First-principles data

- K2NiF4-type Ca2SiO4 in I4/mmm, electrons: HSE06 + spin-orbit coupling 600 K Seebeck coefficient when doped to 1e+18 carriers per cubic centimeter -519 μV K⁻¹, 600 K Seebeck coefficient when doped to 1e+19 carriers per cubic centimeter -322 μV K⁻¹, 600 K Seebeck coefficient when doped to 1e+20 carriers per cubic centimeter -143 μV K⁻¹
- IrBiP in P21/c, CB electrons: HSE06 + spin-orbit coupling 600 K Seebeck coefficient when doped to 1e+18 carriers per cubic centimeter -146 μV K⁻¹, 600 K Seebeck coefficient when doped to 1e+19 carriers per cubic centimeter -344 μV K⁻¹, 600 K Seebeck coefficient when doped to 1e+20 carriers per cubic centimeter -172 μV K⁻¹, 600 K Seebeck coefficient when doped to 1e+21 carriers per cubic centimeter -74 μV K⁻¹
- K2ZnGe2O6 in C2221, hole-type charge carriers: r2SCAN + spin-orbit coupling 600 K Seebeck coefficient when doped to 1e+18 carriers per cubic centimeter 769 μV K⁻¹, 600 K Seebeck coefficient when doped to 1e+19 carriers per cubic centimeter 570 μV K⁻¹, 600 K Seebeck coefficient when doped to 1e+20 carriers per cubic centimeter 373 μV K⁻¹, 600 K Seebeck coefficient when doped to 1e+21 carriers per cubic centimeter 184 μV K⁻¹
- RbErO2 in R-3m, holes: r2SCAN + spin-orbit coupling 600 K Seebeck coefficient when doped to 1e+18 carriers per cubic centimeter 838 μV K⁻¹, 600 K Seebeck coefficient when doped to 1e+19 carriers per cubic centimeter 640 μV K⁻¹, 600 K Seebeck coefficient when doped to 1e+20 carriers per cubic centimeter 443 μV K⁻¹, 600 K Seebeck coefficient when doped to 1e+21 carriers per cubic centimeter 251 μV K⁻¹
- Ag2HgSnTe2Se2 in C2, CB electrons: HSE06 + spin-orbit coupling 600 K Seebeck coefficient when doped to 1e+18 carriers per cubic centimeter -231 μV K⁻¹, 600 K Seebeck coefficient when doped to 1e+19 carriers per cubic centimeter -107 μV K⁻¹, 600 K Seebeck coefficient when doped to 1e+20 carriers per cubic centimeter -79 μV K⁻¹
- CaWON2 in P1, hole-type charge carriers: HSE06 + spin-orbit coupling 600 K Seebeck coefficient when doped to 1e+18 carriers per cubic centimeter 665 μV K⁻¹, 600 K Seebeck coefficient when doped to 1e+19 carriers per cubic centimeter 467 μV K⁻¹, 600 K Seebeck coefficient when doped to 1e+20 carriers per cubic centimeter 271 μV K⁻¹, 600 K Seebeck coefficient when doped to 1e+21 carriers per cubic centimeter 89 μV K⁻¹
- rutile tin dioxide in P42/mnm, hole-type charge carriers: HSE06 + spin-orbit coupling 600 K Seebeck coefficient when doped to 1e+18 carriers per cubic centimeter 641 μV K⁻¹, 600 K Seebeck coefficient when doped to 1e+19 carriers per cubic centimeter 443 μV K⁻¹, 600 K Seebeck coefficient when doped to 1e+20 carriers per cubic centimeter 252 μV K⁻¹, 600 K Seebeck coefficient when doped to 1e+21 carriers per cubic centimeter 103 μV K⁻¹
- MgGa2SnO6 in R3, CB electrons: HSE06 + spin-orbit coupling 600 K Seebeck coefficient when doped to 1e+18 carriers per cubic centimeter -419 μV K⁻¹, 600 K Seebeck coefficient when doped to 1e+19 carriers per cubic centimeter -227 μV K⁻¹, 600 K Seebeck coefficient when doped to 1e+20 carriers per cubic centimeter -78 μV K⁻¹